crystal & space group & case & method & remark & result \\
\hline
4H-silicon carbide & P6$_{3}$mc, #186 & complex of a C vacancy defect and Cl replacing C, at two h-type C lattice sites, spin moment 0 μB in the +1 charge state and 1 μB in the 0 charge state & hybrid DFT (HSE06) & from an extrapolated curve; such barriers missed their lab check, and real ones can be far lower & classical capture barrier from the configuration-coordinate curves (electron capture at charge +1) 0.03 eV; classical capture barrier from the configuration-coordinate curves (hole capture at charge 0) 1.62 eV \\
AlF$_{3}$* dissociation to AlF$_{2}$* + F* at the (110) surface of molybdenum & - & - & harmonic transition-state theory on optB88-vdW//rev-vdW-DF2 & the same calculation in rev-vdW-DF2 missed its lab check on barriers & log10 of the forward rate constant in s⁻¹ (200 °C) 7.5; log10 of the forward rate constant in s⁻¹ (300 °C) 8.5; log10 of the forward rate constant in s⁻¹ (400 °C) 9.2; log10 of the backward rate constant in s⁻¹ (300 °C, per site at unit coverages) 11.8; log10 of the reaction probability per collision from the gas (300 °C) 0.0 \\